r²SCAN gives Ti in place of Si at the Σ = 5 (210) symmetric tilt grain boundary (tilt axis [001]) in fluorite NiSi<sub>2</sub> (Si substitutional site, 0.8 Å off the boundary plane, 1 solute/1.30 nm²) (remark: not checked against measurements; the solute relaxes over 1 Å off that site) a solute binding energy relative to a substitutional site in bulk NiSi<sub>2</sub>, negative if bound of -0.51 eV.